crystal & symmetry & system & functional & result \\
\hline
monoclinic Sn2Ag5Te7 & C2, No. 5 & 119Sn Mössbauer spectrum & r2SCAN+rVV10 & tin isomer shift referenced to SnO2 or CaSnO3 2.01 mm/s; quadrupole splitting ΔEQ of Sn -0.64 mm/s; electric field gradient (EFG) Vzz at tin nuclei 7.67 ×10²¹ V/m²; electric field gradient asymmetry η at the tin nucleus 0.10 \\
cubic UB12 & Fm-3m, No. 225 & - & DFT (r2SCAN) & ε2 at 0.5 eV excluding the intraband (Drude) term 35; ε2 at 0.75 eV excluding the intraband (Drude) term 30; ε2 at 1 eV excluding the intraband (Drude) term 19; ε2 at 1.25 eV excluding the intraband (Drude) term 17; ε2 at 1.5 eV excluding the intraband (Drude) term 17; ε2 at 2 eV excluding the intraband (Drude) term 12 \\
HgNp2Cl6 & C2/m & - & r2SCAN+rVV10 shifted to the HSE06 gap & refractive index at 589 nm nearly normal to the ab plane 1.85; refractive index nb at 589 nm 1.86; n(589 nm) at 4° from the a axis 1.90 \\
tetragonal VFeO4 & I-4, No. 82 & - & r2SCAN+U & electric field gradient (EFG) Vzz at oxygen nuclei 4.35 ×10²¹ V/m²; electric field gradient asymmetry η at the oxygen nucleus 0.15; unsigned quadrupole coupling constant (QCC) of O 2.69 MHz; position of the highest-frequency peak in the oxygen NQR spectrum 0.804 MHz \\
monoclinic TiRbTe2 & C2/c, No. 15 & - & r2SCAN+rVV10 & mean atomic volume 38.0 A^3/atom \\
cubic Ru4SrSb12 & Im-3, No. 204 & - & DFT (r2SCAN) & mean atomic volume 24.1 A^3/atom \\
Ca3Cu4Zn2 & C2/m & - & DFT (r2SCAN) & ε2 at 0.5 eV excluding the intraband (Drude) term 109; ε2 at 0.75 eV excluding the intraband (Drude) term 51; ε2 at 1 eV excluding the intraband (Drude) term 27; ε2 at 1.25 eV excluding the intraband (Drude) term 16; ε2 at 1.5 eV excluding the intraband (Drude) term 11; ε2 at 2 eV excluding the intraband (Drude) term 7.1 \\
Zr2ZnSb3 & P-4m2 & - & DFT (r2SCAN) & worst-axis resistivity scaling figure of merit ρ0 × λ 39.1 ×10⁻¹⁶ Ω m² \\
Mg4Ni2Sn5 & P2/m & - & DFT (r2SCAN) & unscreened intraband plasma energy 5.82 eV; smallest eigenvalue of the unscreened plasma frequency tensor 4.26 eV; first (lowest) plasmon energy 13.44 eV; negative of the ratio of the real to the imaginary part of the permittivity at 633 nm 0.65; solar energy absorption of an opaque layer 24 %; VLT (10 nm film) 16 % \\
Ti5Pt4Ga & P4/mmm & - & DFT (r2SCAN) & electric field gradient (EFG) Vzz at gallium nuclei -9.14 ×10²¹ V/m²; electric field gradient asymmetry η at the gallium nucleus 0.00; unsigned quadrupole coupling constant (QCC) of Ga 37.8 MHz; position of the highest-frequency peak in the gallium NQR spectrum 18.9 MHz \\
monoclinic Cd3Na2Br8 & C2/m, No. 12 & - & r2SCAN + SOC & spin-splitting energy ΔE (VB) 0.00 meV; VB spin-splitting coefficient α 0.00 eV Å; spin-orbit-induced spin splitting in the conduction band 0.00 meV; CB spin-splitting coefficient α 0.00 eV Å \\
orthorhombic ZrHf2YN4 & Imma, No. 74 & - & DFT (r2SCAN) & ε2 at 0.5 eV excluding the intraband (Drude) term 62; ε2 at 0.75 eV excluding the intraband (Drude) term 20; ε2 at 1 eV excluding the intraband (Drude) term 10; ε2 at 1.25 eV excluding the intraband (Drude) term 5.1; ε2 at 1.5 eV excluding the intraband (Drude) term 2.8; ε2 at 2 eV excluding the intraband (Drude) term 1.2 \\